Computed values

DFT-r2SCAN predicts that Sr2Ir3Sn5 (space group Ibam) has a volume of 23.1 Å³ per atom.
r2SCAN+rVV10 predicts that Mg4In3Bi2 (space group P-1) has an average Bader volume per Mg atom of 9.0 Å3, an average Bader volume per In atom of 33.7 Å3 and an average Bader volume per Bi atom of 43.3 Å3.
DFT-r2SCAN gives CaCu2Si (space group P6_3/mmc) a Cu NQCC (absolute value) of 28.3 MHz, a highest Cu NQR frequency of 14.2 MHz, a zz component of the Si electric-field-gradient tensor in its principal axis system of 2.32 ×10²¹ V/m² and a ηQ(Si) of 0.00.
r2SCAN+rVV10 gives C14H16CuN8O10 (space group P-1) a C45 of -11.3 GPa, a C46 of 1.3 GPa and a C56 of -2.7 GPa.
DFT-r2SCAN predicts that ordered Cu3Sn0.5Ge0.5 (space group P-6m2) has a zz component of the Ge electric-field-gradient tensor in its principal axis system of -1.39 ×10²¹ V/m², a ηQ(Ge) of 0.00, a Ge NQCC (absolute value) of 6.60 MHz and a highest Ge NQR frequency of 1.10 MHz.
DFT-r2SCAN predicts that LaYMg (space group I4mm) has a zz component of the La electric-field-gradient tensor in its principal axis system of -7.19 ×10²¹ V/m², a ηQ(La) of 0.00, a La NQCC (absolute value) of 35.8 MHz, a highest La NQR frequency of 7.67 MHz, a zz component of the Y electric-field-gradient tensor in its principal axis system of 2.30 ×10²¹ V/m² and a ηQ(Y) of 0.00.
r2SCAN+U gives Ba3Fe2NbO9 (space group P-3m1) a magnetization of 0.54 T and a spin polarisation at the Fermi level of 100 %.
DFT-r2SCAN predicts that Rh4CuGa3 (space group R-3m) has an Im ε_inter at ħω = 3 eV of 13 and an Im ε_inter at ħω = 5 eV of 5.1.